Compound; System; Method; Remark; Result
(101) surface of α-cristobalite SiO2 bearing 2.4 trimethylsiloxy and 2.4 OH groups per square nanometer; "surface O atom (bonded to H and Si, and to Hf of the adsorbate; 3.3 Å below the adsorbate-free surface's top heavy atom) beside intact adsorbed HfBr4, 0.61 nm⁻² coverage"; r2SCAN+rVV10; one of several forms of this termination; "bond length O-H 0.97 Å; bond length O-Si 1.69 Å; bond length O-Hf (to the adsorbate) 2.29 Å"
Mo(cyclo[CCHCHCHCH]) adsorbed on Mo(111); -; optB88-vdW//rev-vdW-DF2; the same calculation in rev-vdW-DF2 missed its lab check; formation energy (against Mo(s), CH4(g) and H2(g)) 4.20 eV